First-principles data

PBEsol predicts that BiRhBaO₆ (P312, trigonal) has a calculated maximum bandgap in the neighbourhood of the Fermi energy of 0.919 eV and a calculated HOMO-LUMO gap of 0.000 eV. r2SCAN predicts that the (100) face of RhLaAsF (P4/nmm, tetragonal) (12.0 Å thick) has an average nearest-neighbor distance ⟨dNN⟩ of 2.464 Å, a geometric slab thickness excluding atomic radii of 11.58 Å and a closest atom–atom distance of 2.323 Å. PBEsol gives RhCaSb₂ (R3m, rhombohedral) an enthalpy of formation of -0.65 eV atom⁻¹. HSE06 predicts that a neutral In-on-Na antisite in KNaIn2I4 (P2/m) (32-atom cell, from the pure elements) has a defect formation energy of 1.67 eV. r2SCAN+SOC predicts that the (001) face of AlAuS₂ (C2/c, monoclinic) (11.7 Å thick) has an ionization potential of 5.72 eV. r2SCAN+rVV10 gives Ti12Al6CN5 (P-31m) (remark: doubtful: it includes the strain energy of another functional's geometry) an enthalpy of formation of -1.26 eV atom⁻¹. PBEsol gives the (110) face of Mo₅W₄Nb (P4/mmm, tetragonal) (8.9 Å thick) a vacuum work function of 4.73 eV. MS1 predicts that the (100) face of Rh₂LaSbAs (P4/nmm, tetragonal) (4.4 Å thick) has a vacuum work function of 3.80 eV. LDA gives the (001) face of Sn₂Zn₂Y (Cmcm, orthorhombic) (4.3 Å thick) (remark: doubtful: it includes the strain energy of another functional's geometry) a surface energy per unit area of 1.18 J/m^2. r2SCAN gives a 2D sheet of SiBiTe₃ (R3̄, rhombohedral) (N = 2 layers) an ionization potential of 5.28 eV. rMS-RPBEl predicts that Ru₃V (Pm3̄m, cubic) (remark: doubtful: it includes the strain energy of another functional's geometry) has an enthalpy of formation of -0.10 eV atom⁻¹. r2SCAN gives a neutral Ba-site vacancy (6-fold site) in NiBa₄O₆ (R3̄c, rhombohedral) (44-atom host supercell) an average displacement of first-nearest-neighbor atoms away from the defect site of 0.029 Å and a largest host-atom relaxation distance of 0.147 Å. BEEF-vdW gives ZrCoSiGe (R3m) a density of states N(E) averaged over approximately EF ± 0.4 eV of 0.586 states/eV per atom. HSE06 gives a neutral C-site vacancy in Ti₃CAsN (P3̄m1, trigonal) (supercell size: 48 atoms, reference: pure elements) (remark: doubtful: it includes the strain energy of another functional's geometry) a defect formation energy of 2.58 eV. LAK gives a substitutional H impurity at the O site in zincblende zinc oxide (1 in every 16 substituted) (remark: doubtful: it includes the strain energy of another functional's geometry) a substitution energy of 4.87 eV. WC predicts that a neutral Zn interstitial in Ca3Zn (Cmcm) (24-atom cell) has a density of states N(E) averaged over approximately EF ± 0.4 eV of 0.969 states/eV per atom. r2SCAN+D3(BJ) predicts that HfCu₂Se₃ (P2₁/m, monoclinic) has an atomic volume of 21.2 Å³ per atom. HISS predicts that a neutral Ta-on-Nb antisite defect (site 2 of 3) in Nb₆Ta (I4/mmm, tetragonal) (35-atom host supercell) has a density of states N(E) averaged over approximately EF ± 0.4 eV of 1.144 states/eV per atom. PET-MAD-S 1.6 (machine-learned potential) gives GaV₂C (R3̄m, rhombohedral) a B0 of 149 GPa. MEAM (force field) predicts that PtFe₈ (I4/mmm, tetragonal) has a min. optical phonon freq. at Γ (imag. as negative) of 132.0 cm-1. r2SCAN predicts that the (100) face of HCdOF (Pmn2₁, orthorhombic) (12.1 Å thick) has an ionization potential of 6.59 eV. PBEsol predicts that the (100) surface of GdCo2B2C (I4/mmm) (5.3 Å film) has a surface energy per unit area of 2.49 J/m^2. r2SCAN predicts that Pb substituting for Li in Li2VF6 (P42/mnm) (1 in 8) has a calculated maximum bandgap in the neighbourhood of the Fermi energy of 1.757 eV and a calculated HOMO-LUMO gap of 0.000 eV. HSE06 gives Al₄NiY₂Si₂ (I4/mmm, tetragonal) a calculated Eg of 0.00 eV.